First-principles data

When Ga6Al2PNAs6 [Amm2, No. 38] is calculated with PBEsol, the heat of formation is -0.35 eV atom⁻¹.
We ran r²SCAN+rVV10 on the Cd3S2Te (10-10) surface [P6_3mc, No. 186] (7.4 Å thick film) and found that its ionization energy is 5.38 eV.